Calculations on stannite Ag₂CdS₄Sn with r²SCAN+rVV10 yield a bulk elastic modulus of 61 GPa.
With r2SCAN, we obtain for intermetallic Fe₂Co₂Al₇ (space group C2/m) a net magnetic moment μ of 0.46 μ_B/atom.
Calculations on the (201) facet of silver cadmium indium sulfide AgCdInS₃ (space group C222₁) with r²SCAN+rVV10 yield a γ_surf of 0.62 J m-2.
Calculations on the (100) surface of CaGa2Te4 (space group I422) with r²SCAN+rVV10 yield an ionization potential of 5.66 eV.